Simulation summary

Within r2SCAN, an Er3Si5/CdTe (001) Schottky contact is found to have an interface energy of 0.0183 J/m².

Within r2SCAN, a Ni2Si/BP (110) Schottky contact is found to have an interface energy of 2.01 J/m².

a Tb/AlSb (110) Schottky contact was studied in r2SCAN, where its interface energy equals -1.87 J/m².

Within r2SCAN, an Al/BeTe (001) Schottky contact is found to have an interface energy of 0.698 J/m².

an Y3Si5/CdS (0001) Schottky contact was studied in r2SCAN, where its interface energy equals -1.61 J/m².

Within r2SCAN, a Re/ZnTe (001) Schottky contact is found to have an interface energy of 1.81 J/m².

a Mo5Si3/Ge (111) Schottky contact was studied in r2SCAN, where its interface energy equals 1.34 J/m².

Bi on BAs(110) was studied in r2SCAN, where its interface energy equals 1.16 J/m².

an Ir/SiGe (110) Schottky contact was studied in r2SCAN, where its interface energy equals -1.11 J/m².

Within r2SCAN, a Pd2Si/ZnTe (001) Schottky contact is found to have an interface energy of 0.953 J/m².

Within r2SCAN, a VSi2/AlP (001) Schottky contact is found to have an interface energy of 1.84 J/m².

an Au/AlSb (110) Schottky contact was studied in r2SCAN, where its interface energy equals -0.0995 J/m².

Within r2SCAN, a Sc/AlGaAs2 (001) Schottky contact is found to have an interface energy of -2.66 J/m².

an Ir/Si (001) Schottky contact was studied in r2SCAN, where its interface energy equals -1.72 J/m².

Within r2SCAN, a TiSi/CdZnTe2 (001) Schottky contact is found to have an interface energy of 0.766 J/m².

Within r2SCAN, a HfSi2/AlAs (110) Schottky contact is found to have an interface energy of 1.05 J/m².